Simulation summary

Within r2SCAN+rVV10, MoSi$_{2}$ (001) [I4/mmm] grown on CuMnAs (100) [P4/nmm] is found to have a work of interfacial separation of 2.38 J/m², a d$_{min}$ (film–substrate) of 2.32 Å and a contact potential of 0.278 eV.
Within HSE06, CaBe2As2 (P-3m1) is found to have a theoretical minimum direct band gap of 2.10 eV and a theoretical fundamental gap including spin–orbit effects of 1.14 eV.
a Rh (111) coating on KCl (001) (rock salt structure) was studied in r2SCAN+rVV10 (remark: this method failed a lab check: a work of adhesion's change between two substrates), where its work of separation (WoS) equals 0.520 J/m², its W$_{ad}$ (capped at 2γ_metal) equals 0.524 J/m² and its wetting angle θ equals 143 °.
HfB$_{12}$ (100) [Fm$\bar{3}$m] grown on Al (100) [Fm$\bar{3}$m] was studied in r2SCAN+rVV10, where its work of interfacial separation equals 3.01 J/m², its d$_{min}$ (film–substrate) equals 2.14 Å and its contact potential equals 0.223 eV.
Fm-3m K2PtCl6(100) on Fm-3m RbCl(100) was studied in r2SCAN+rVV10 with HSE06 band edges, where its VBO (K$_{2}$PtCl$_{6}$ − RbCl) equals 0.935 eV and its CBO (K$_{2}$PtCl$_{6}$ − RbCl) equals -2.43 eV.
Within r2SCAN+rVV10 with HSE06 band edges, Pm-3m PdCu3(100) on P63mc AlN(11-20) (remark: this method failed a lab check: a barrier's change between two metals on one substrate) is found to have an n-type barrier height of 3.01 eV and a p-type barrier height of 2.63 eV.
AlB$_{2}$ (0001) [P6/mmm] grown on ZnRh$_{2}$O$_{4}$ (111) [Fd$\bar{3}$m] was studied in r2SCAN+rVV10 (remark: this method failed a lab check: work of separation), where its work of interfacial separation equals 3.53 J/m².
Within r2SCAN+rVV10 with HSE06 band edges, W$_{2}$B (001) [I4/mcm] on a Sr$_{2}$Sn (001) [Pnma] substrate (remark: this method failed a lab check: a barrier's change between two metals on one substrate) is found to have an n-type barrier height of 0.222 eV and a p-type barrier height of 0.306 eV.
Within r2SCAN+rVV10, CoSi (110) [P2$_{1}$3] grown on Ni$_{3}$Si (110) [Pm$\bar{3}$m] is found to have a work of interfacial separation of 4.58 J/m², a d$_{min}$ (film–substrate) of 2.23 Å and a contact potential of 0.538 eV.
Within r2SCAN+rVV10, Pt (111) [Fm$\bar{3}$m] grown on BiCuS$_{2}$ (001) [Pnma] (remark: this method failed a lab check: work of separation) is found to have a work of interfacial separation of 1.40 J/m².
P4/mmm PdHg(110) on F-43m AlAs(110) was studied in r2SCAN+rVV10 with HSE06 band edges (remark: this method failed a lab check: a barrier's change between two metals on one substrate), where its n-type barrier height equals 1.01 eV and its p-type barrier height equals 0.970 eV.
Within r2SCAN+rVV10, Ta$_{2}$GaC (0001) [P6$_{3}$/mmc] grown on Mg (0001) [P6$_{3}$/mmc] is found to have a work of interfacial separation of 3.30 J/m², a d$_{min}$ (film–substrate) of 3.03 Å and a contact potential of 1.16 eV.
Within r2SCAN+rVV10, Nb$_{3}$B$_{4}$ (001) [Immm] grown on Cr$_{3}$Si (100) [Pm$\bar{3}$n] is found to have a work of interfacial separation of 5.65 J/m², a d$_{min}$ (film–substrate) of 2.31 Å and a contact potential of 0.176 eV.
the 2D heterostructure MoSi$_{2}$N$_{4}$/WSe$_{2}$ was studied in r2SCAN+rVV10 with HSE06 band edges, where its CBO (MoSi$_{2}$N$_{4}$ − WSe$_{2}$) equals -0.0934 eV.
Within r2SCAN+rVV10, a Mo (110) coating on VN (001) (rock salt structure) is found to have a work of separation (WoS) of 3.04 J/m², a W$_{ad}$ (capped at 2γ_metal) of 3.04 J/m², a wetting angle θ of 95.7 ° and an interface distance d$_{int}$ of 1.96 Å.
Hf (Fm$\bar{3}$m) was studied in r2SCAN, where its shear modulus G equals 49 GPa and its elastic modulus equals 128 GPa. When Hf (P63/mmc) is measured, the shear modulus is 55.8 GPa (polycrystal average from elastic constants). When Hf (alpha, hcp, P63/mmc) is measured, the Young's modulus is 137 GPa (293 K).